## Li6TlPb3 (space group P21/m)
r²SCAN results
E_form: -0.33 eV/atom

## TlBa2TaO6 (space group Fm-3m, cubic)
r²SCAN results
E_form: -2.67 eV/atom

## TiWCu (space group P4/nmm, tetragonal)
r²SCAN results
E_form: -0.12 eV/atom

## Ti2ZnIn (space group P4/mmm, tetragonal)
r²SCAN results
E_form: -0.28 eV/atom

## Sc3Ni4As4 (space group Immm, orthorhombic)
r²SCAN results
E_form: -0.95 eV/atom

## ScPtAl (space group Pnma, orthorhombic)
r²SCAN results
E_form: -1.23 eV/atom

## CrB-type ScSi (space group Cmcm, orthorhombic)
GGA-PBEsol results
E_form: -0.91 eV/atom

## MgZn2P2 (space group P-3m1)
HSE results
E_form: -0.47 eV/atom

## Ag2BeSiTe4 (space group I-4, tetragonal)
HSE06+D3 results
E_form: -0.18 eV/atom

## Mn7ZnN2 (space group P4/mmm, tetragonal)
r²SCAN results
E_form: -0.36 eV/atom

## Mg2PbSiAs4 (space group I-4, tetragonal)
r2SCAN+rVV10 results
E_form: -0.32 eV/atom

## Cs3Mn3V4O16 (space group P-1, triclinic)
r2SCAN+U results
E_form: -2.33 eV/atom

## ScIrAl (space group Pnma, orthorhombic), without spin polarization
r²SCAN results
E_form: -1.04 eV/atom

## Pr4GaGe3 (space group Pmm2)
r2SCAN+rVV10 results
E_form: -0.92 eV/atom

## Hg2CdZnS4 (space group I-42m, tetragonal)
r2SCAN+rVV10 results
E_form: -0.53 eV/atom

## I-phase Cu2MoS4
r2SCAN+rVV10 results
E_form: -0.52 eV/atom

## fergusonite LaNbO4
HSEsol results
E_form: -3.34 eV/atom

## sodalite-type Cd4Al6O12S
r²SCAN results
E_form: -2.56 eV/atom

## RbLiMnTe2 (space group I-4m2)
r2SCAN+rVV10 results
E_form: -1.06 eV/atom

## Cu3MgAs4O14 (space group P1, triclinic)
r2SCAN+U results
E_form: -1.44 eV/atom

## ThScSn (space group P63/mmc)
r²SCAN results
E_form: -0.59 eV/atom

## Fe6RhSi (space group P4/mmm, tetragonal)
r²SCAN results
E_form: -0.13 eV/atom

## PbMg2O4 (space group Imma, orthorhombic)
r²SCAN results
E_form: -2.09 eV/atom

## Zr6RuO (space group R-3, rhombohedral)
r²SCAN results
E_form: -0.69 eV/atom